Computed values

Formula & Space group & Case & Method & Remark & Formation energy E_f [eV] \\
\hline
Ga2AlBi3 & P3m1 & neutral Al vacancy, 24-atom cell, from the pure elements & SevenNet-0 (machine-learned potential) & - & 0.79 \\
Al2B3N5 & R3m, rhombohedral & neutral Al vacancy (site 1 of 2), 40-site supercell, all Δμ = 0 relative to the elemental phases & rSCAN & doubtful: it includes the strain energy of another functional's geometry & 7.58 \\
LiZn3 & P63/mmc & neutral Zn-on-Li antisite, 24-atom cell, Zn-rich & GGA-PBEsol & doubtful: it includes the strain energy of another functional's geometry & -0.17 \\
GaAlP2 & P1 & neutral P vacancy (site 2 of 4), 32-atom cell, from the pure elements & GGA-PBEsol & - & 3.75 \\
Al3GaN4 & Pm-3m & neutral O interstitial, 32-atom cell, from the pure elements & revPBE & doubtful: it includes the strain energy of another functional's geometry & 2.77 \\
CSi3 & P-4m2, tetragonal & neutral Si vacancy (next to 2 C), 32-site supercell, μ_C at the C-rich limit & GGA-PBE & - & 1.22 \\
ordered HfNiSi0.75Ge0.25 & P-43m, cubic & neutral antisite Ni on the Hf sublattice (site 1 of 2), 24-site supercell, all Δμ = 0 relative to the elemental phases & GGA-PBE & - & 4.02 \\
CdHgNaSc & P4mm, tetragonal & neutral antisite Na on the Cd sublattice, 32-site supercell, all Δμ = 0 relative to the elemental phases & GGA-PBEsol & - & 0.64 \\